ScCuIn2 (I4/mmm) by DFT (r2SCAN) -> energy of formation -0.4 eV per atom
RbGe2VCl8 (P-1) by r2SCAN+U+rVV10 -> energy of formation -1.3 eV per atom
Ba2MgPt (P3m1) by r2SCAN+rVV10 -> energy of formation -0.5 eV per atom
V2Mn2Ga (Pm) by DFT (r2SCAN) -> energy of formation -0.3 eV per atom
Pb2Cu3O2(NO3)2(SeO3)2 (Cmc21) by r2SCAN+rVV10 -> energy of formation -0.8 eV per atom
HfTiMoAl (P4mm) by DFT (r2SCAN) -> energy of formation -0.3 eV per atom
Cs2HgCoCl6 (Fm-3m) by r2SCAN+U+rVV10 -> energy of formation -1.5 eV per atom
Bi9Si6O26 (P1) by DFT (r2SCAN) -> energy of formation -2.0 eV per atom
Ba2UO5 (C2/c) by DFT (r2SCAN) -> energy of formation -3.4 eV per atom
Y6PTe5 (C2/m) by r2SCAN+rVV10 -> energy of formation -1.7 eV per atom
Au5Sn (P-1) by DFT (r2SCAN) -> energy of formation 0.0 eV per atom [experiment: Au5Sn (ζ′, hcp, R32): formation enthalpy -34.8 kJ/mol]
C26H32N2O2 (P1) by r2SCAN+rVV10 -> energy of formation -0.1 eV per atom
Ca3Cu9Al2 (Immm) by DFT (r2SCAN) -> energy of formation -0.1 eV per atom
C6H10Br4FeN2 (P21/m) by r2SCAN+rVV10 -> energy of formation -0.3 eV per atom
BaAu3Sn4 (P4/mmm) by DFT (r2SCAN) -> energy of formation -0.4 eV per atom
Rb3PaGe2O8 (P-3m1) by DFT (r2SCAN) -> energy of formation -2.4 eV per atom